Simulation summary

compound; system; method; remark; result
CH₂NH* decomposition to CH₂* and NH* over the Si-terminated (210) facet of TiSi (lattice parameters ordered b < c < a); -; RPBE//rev-vdW-DF2; not checked against measurements; reaction energy (each species adsorbed separately) -0.95 eV
elementary step CH₂NH* + * → CHNH* + H* on Ru(0001); -; r2SCAN+rVV10//rev-vdW-DF2; not checked against measurements; reaction energy (each species adsorbed separately) -0.57 eV
CH₃CH(CH₂)CH₃ transfer from adsorbed Al(CH₃CH(CH₂)CH₃)Cl to the Al/Sc-terminated Al₃Sc(111) surface leaving adsorbed AlCl; -; optB88-vdW//rev-vdW-DF2; this method puts whole depositions too far uphill; reaction energy (each species adsorbed separately) 0.47 eV
otherwise H-terminated Si(110); reaction Br* + H* → HBr(g) (recombinative desorption) at two top atoms that surface each other across a trough (Si-Br and Si-H), 1.25 nm² cell; r2SCAN+rVV10; not checked against measurements; "reaction energy (to the separated products) 3.17 eV; reaction energy (to the adsorbed products, before desorption) 2.86 eV; desorption energy of the gaseous product 0.31 eV"
otherwise adsorbate-free Si(001)-(2×1) capped by one monolayer of Ge; "reaction GeH3* → GeH2* + H* (decomposition of an adsorbed fragment; the group's H moves to a surface Ge atom that is three or more bonds from its site, and its Ge atom bonds to a surface Ge atom that is two bonds from its site) at the two atoms of one dimer (Ge-GeH3 and Ge-H), 2.36 nm² cell"; rev-vdW-DF2//r2SCAN+rVV10; not checked against measurements; reaction energy (to the product, at the best site found) -0.33 eV
cleavage of chlorine from surface-bound MoOCl₂, with MoOCl and Cl both staying adsorbed, on tetragonal MoSi₂(112) terminated by silicon; -; rev-vdW-DF2; this method puts whole depositions too far uphill; reaction energy (each species adsorbed separately) -0.75 eV
cyclo[CH(O)CHCHCHCH]_ad + O_ad → cyclo[CCHCH(O)CHCH]_ad + OH_ad on the (321) surface of Mo; -; RPBE//rev-vdW-DF2; not checked against measurements; reaction energy (each species adsorbed separately) 0.87 eV
amorphous SiO₂ with 4.1 OH/nm²; "reaction O-[C3H9Si]* + Ru(acac)2(CO)2 → O-Ru(acac)(CO)2* + [C3H9Si]acac (Ru(acac)2(CO)2 = bis(acetylacetonato)dicarbonylruthenium) at a full inhibitor layer of (dimethylamino)trimethylsilane (bound by SiMe3(NMe2) + H* → SiC3H9* + C2H7N; 2.8 per nm²), less one molecule per cell,, 1.45 nm² cell"; rev-vdW-DF2//r2SCAN+rVV10; "not checked against measurements; one patch of a glass that a learned potential made; the slab has a lower form"; "reaction energy (from the separated reactants to the adsorbed products) 1.86 eV; reaction energy (from the separated reactants to the separated products) 1.81 eV"
hydrogen atom transfer from adsorbed SiHN(C(CH₃)(NCH(CH₃)₂))(CH(CH₃)₂) to the Co(0001) surface leaving adsorbed SiN(C(CH₃)(NCH(CH₃)₂))(CH(CH₃)₂); -; optB88-vdW//rev-vdW-DF2; not checked against measurements; reaction energy (each species adsorbed separately) -0.34 eV
dissociation step AlH₂(N(CH₃)₂)(ad) → AlH₂(ad) + N(CH₃)₂(ad) on the Al-terminated Al₃Ta(110) slab; -; optB88-vdW//rev-vdW-DF2; this method puts whole depositions too far uphill; reaction energy (each species adsorbed separately) 0.59 eV
Ti(CH₃CH(CH₃)O)(NH)* → Ti(NH)* + CH₃CH(CH₃)O* on the N/Ti-terminated TiN(100) surface; -; optB88-vdW//rev-vdW-DF2; this method puts whole depositions too far uphill; reaction energy (each species adsorbed separately) 1.61 eV
conversion of Ta(CH₃O)₃(NH₂)* to Ta(CH₃OH)(CH₃O)₂(NH)* on N-terminated ε-TaN(10-11); -; r2SCAN+rVV10//rev-vdW-DF2; this method puts whole depositions too far uphill; reaction energy (each species adsorbed separately) 0.77 eV
loss of a C atom from CNH₂* to the Si-terminated NbSi₂(10-12) surface, leaving NH₂* + C*; -; r2SCAN+rVV10//rev-vdW-DF2; "not checked against measurements; the surface itself rearranges"; reaction energy (each species adsorbed separately) -0.78 eV
amorphous silicon oxycarbide with 9% C and no H (modelled as Si42C10O64); reaction Si-O + HCl → Si-Cl + H-O of one molecule with one Si-O bond, at one 1.65 Å bond picked for a low transition state, with the attacked Si bonded to 3 O and 1 C, and the leaving O to 2 Si at an angle of 92° to the bond; r2SCAN on r2SCAN+rVV10 geometries; "the same calculation in r2SCAN+rVV10 missed its lab check on reaction energies; the glass is a bond-switching model"; reaction energy (from the free gas and the empty glass, negative if favourable) -0.13 eV
Ir(111) with 1.0 F per nm² on its terrace; etch step *IrF3 + *F → IrF4(g) (the Ir is an adatom, and takes F from the terrace), 1.02 nm² cell; r2SCAN+rVV10; "not checked against measurements; the open-shell product is less sure"; "reaction energy (to the separated products) 3.26 eV; desorption energy of the gaseous product 2.74 eV; desorption energy of the gaseous product (from its lowest adsorbed form found) 2.79 eV"
amorphous Al2O3 with 7.2 OH per nm²; "reaction C3H9Si* + H2O → C3H10OSi + H* at a full inhibitor layer of (dimethylamino)trimethylsilane (bound by SiMe3(NMe2) + H* → SiC3H9* + C2H7N; 2.7 per nm²), 1.11 nm² cell"; HSE06-D3(BJ)//r2SCAN+rVV10; "r2SCAN+rVV10 missed its lab check on layers' densities and losses; one patch of a glass that a learned potential made; the slab has a lower form"; "reaction energy (from the separated reactants to the adsorbed products) 0.22 eV; reaction energy (from the separated reactants to the separated products) 0.61 eV; desorption energy of the gaseous product 0.40 eV"
reaction Hf(N(CH3)2)3(NH2)* → Hf(N(CH3)2)2(NH2)* + N(CH3)2* on Hf/N-terminated HfN(100); -; r2SCAN+rVV10//rev-vdW-DF2; "this method puts whole depositions too far uphill; the program warned about an electronic state"; reaction energy (each species adsorbed separately) 0.58 eV
the reaction H2* + F* → HF* + H* on Si-terminated PtSi(011) (axes b < a < c); -; optB88-vdW//rev-vdW-DF2; not checked against measurements; reaction energy (each species adsorbed separately) 1.04 eV
the reaction TiHCl3* → TiCl3* + H* on Al-terminated γ-TiAl(110); -; RPBE//rev-vdW-DF2; "this method puts whole depositions too far uphill; may include the slab's own magnetism"; reaction energy (each species adsorbed separately) -0.02 eV
InGaZnO₄ in the amorphous state; reaction Ga-O + HF → Ga-F + H-O of one molecule with one Ga-O bond, mean over 3 typical bonds; r2SCAN on r2SCAN+rVV10 geometries; "the same calculation in r2SCAN+rVV10 missed its lab check on reaction energies; a learned potential made the glass; the search is unsure in glasses with a metal; many such bonds gave no path; at some sites the attacked bond doesn't fully break; at some sites it includes a lasting rearrangement of the glass"; reaction energy (from the free gas and the empty glass, negative if favourable) -0.26 eV
HfF₄ (amorphous); ligand transfer F* + Hhfac → hfac* + HF, which hands hfac to a top Hf atom (originally bonded to 6 F), 1.39 nm² cell; ωB97M-V//r2SCAN+rVV10; "not checked against measurements; one site of one small amorphous model; the product has a lower form"; "reaction energy (from the separated reactants to the separated products) 0.42 eV; desorption energy of the gaseous product 0.49 eV"
Ni(PF₃)₂* → Ni(PF₃)* + PF₃* on Ni/Si-terminated NiSi(111); -; optB88-vdW//rev-vdW-DF2; this method puts whole depositions too far uphill; reaction energy (each species adsorbed separately) -0.41 eV
Hf₂Si₂O₅N₂ in the amorphous state; reaction Si-O + HF → Si-F + H-O of one molecule with one Si-O bond, at one 1.68 Å bond picked as typical, with the attacked Si bonded to 2 O and 2 N, and the leaving O to 1 Si and 2 Hf at angles of 92° and 127° to the bond; PBE0-D3(BJ) on r2SCAN+rVV10 geometries; "the same calculation in r2SCAN+rVV10 missed its lab check on reaction energies; a learned potential made the glass; other bonds change too; the search is unsure in glasses with a metal; the attacked bond doesn't fully break"; reaction energy (from the free gas and the empty glass, negative if favourable) -0.10 eV
the reaction CF3C(O)CC(CF)O* → CF2C(O)CC(CF)O* + F* on Cu(111); -; rev-vdW-DF2; not checked against measurements; reaction energy (each species adsorbed separately) 0.55 eV